Computed values

Formula  System  Theory  Remark  Shortest bond length O-Al [Å]  Longest bond length O-Al [Å]  Bond length O-Si (to the adsorbate) [Å]  Hydrogen-bond length from H to its acceptor (accepted from O) [Å]
hydroxylated α-Al₂O₃(0001) (15.3 bridging OH/nm²)  surface O atom (bonded to 2 Al, and to Si of the adsorbate; accepting an H bond from O; 0.2 Å above the adsorbate-free surface's top heavy atom) beside the adsorbed product of the step O-SiMe2(NMe2)* + H2O → O-SiMe2(OH)* + HNMe2 (earlier: SiMe2(NMe2)2 binds at O-H and loses NMe2 as HNMe2), θ = 0.73 nm⁻²  r²SCAN+rVV10  the product may have lower forms  1.84  2.05  1.65  2.26